DFT results

DFT (r2SCAN) predicts that SrCa2Rh3O8 [R3m] has a density of states at the Fermi level of 0.085 per eV per atom.